Computed values

Compound	Space group	System	Functional	Remark	Result
CH3CCHN(CH3)CH3(ads) → CH3CCN(CH3)CH3(ads) + H(ads) on NiAl(110) with mixed Al/Ni termination	-	-	rev-vdW-DF2	not checked against measurements	energy of reaction with all species adsorbed separately 0.05 eV
gaseous SiOBr	-	name: bromooxosilicon	B2GP-PLYP-D3(BJ)//ωB97X-D3(BJ)	not checked against measurements	vertical IP 9.85 eV; electron affinity at the fixed neutral geometry 2.61 eV; AEA 3.19 eV; VDE of the anion 3.70 eV
wurtzite-type AlN with zinc substituted on 8.33% and titanium on 8.33% of the cation sites	-	(0001) film, -1% biaxial strain, one Al$_{40}$Zn$_4$Ti$_4$N$_{48}$ SQS	PBEsol	the same calculation in r2SCAN+rVV10 missed its lab check	ε∞ (E ⊥ c) 5.10; out-of-plane optical dielectric constant (parallel to c) 5.59
wurtzite AlN	P63mc	H on N's site, charge +2, no free-carrier scattering, averaged over directions	PBEsol (partly with r2SCAN force constants) + T-matrix and Boltzmann transport	the same calculation in r2SCAN missed its lab check on dopants that give free carriers; the defect's scattering is probably a little low	lattice thermal conductivity κ$_L$ (300 K, 1e17 defects/cm³) 312 W m⁻¹ K⁻¹; lattice thermal conductivity κ$_L$ (300 K, 1e18 defects/cm³) 306 W m⁻¹ K⁻¹; k$_L$ (300 K, defect conc. 1e19 cm⁻³) 263 W m⁻¹ K⁻¹; 300 K lattice thermal conductivity at a defect density of 1E20 cm-3 148 W m⁻¹ K⁻¹; phonon heat conductivity for 1 × 10²¹ defects per cubic centimeter at 300 K 56.1 W m⁻¹ K⁻¹